cubic BaO2 in Fm-3m
functional: PBEsol
electronic density of states near the Fermi level (within about 0.2 eV): 2.951 states/eV per atom
average electron speed at the Fermi level: 1.197 10⁵ m/s
ΔE relative to I4/mmm: 888.3 meV per atom

Ti2VS4Se2, ultrathin sheet
functional: LDA
electronic density of states near the Fermi level (within about 0.2 eV): 0.575 states/eV per atom
spin polarization near the Fermi level: 24.44 %
highest spin magnetic moment among all atomic sites: 0.359 μ_B

orthorhombic Pd3Mg3Al2 in Pmm2
functional: r2SCAN
electronic density of states near the Fermi level (within about 0.2 eV): 0.321 states/eV per atom

trigonal CuIn in P-3m1, at the lattice parameters of AuIn
functional: PBEsol
electronic density of states near the Fermi level (within about 0.2 eV): 0.415 states/eV per atom

orthorhombic MnFeCo2Ni4 in Pmm2, +4.5% shear deformation between [010] and [001]
functional: optB86b-vdW
electronic density of states near the Fermi level (within about 0.2 eV): 0.989 states/eV per atom
spin polarization near the Fermi level: -9.90 %
highest spin magnetic moment among all atomic sites: 2.972 μ_B

monoclinic Ti3CrCN3 in Cm
functional: PBEsol
electronic density of states near the Fermi level (within about 0.2 eV): 0.272 states/eV per atom
spin polarization near the Fermi level: -53.45 %
highest spin magnetic moment among all atomic sites: 1.542 μ_B

hexagonal MnS in P63/mmc, at 10 GPa
functional: r2SCAN
electronic density of states near the Fermi level (within about 0.2 eV): 0.139 states/eV per atom
highest spin magnetic moment among all atomic sites: 3.231 μ_B
experiment: MnS (α, Fm-3m) at ambient pressure: ordered moment = 5 μB (for Mn, 4.2 K)

rhombohedral TiNbCSi in R3m
functional: LAK
electronic density of states near the Fermi level (within about 0.2 eV): 0.573 states/eV per atom
average electron speed at the Fermi level: 4.272 10⁵ m/s

tetragonal NbO2 in I41/amd
functional: revTPSS
electronic density of states near the Fermi level (within about 0.2 eV): 0.242 states/eV per atom

hexagonal Mn6IrPd in P-6m2, uniaxially strained by -0.8% along [0001]
functional: PBEsol
electronic density of states near the Fermi level (within about 0.2 eV): 0.742 states/eV per atom

orthorhombic ZrTiSi2 in Cmmm
functional: LDA (VWN)
electronic density of states near the Fermi level (within about 0.2 eV): 0.568 states/eV per atom

tetragonal VO2F in P4/mmm, at the lattice parameters of NbO2F
functional: PBEsol
electronic density of states near the Fermi level (within about 0.2 eV): 0.351 states/eV per atom
average electron speed at the Fermi level: 2.810 10⁵ m/s
highest spin magnetic moment among all atomic sites: 0.162 μ_B